Simulation summary

VRhIr4 (Cmmm, No. 65) | DFT (r2SCAN) | density of states at the Fermi level with spin-orbit coupling 0.62 per eV per atom | cohesive energy per atom with spin-orbit coupling (SOC) 6.24 eV/atom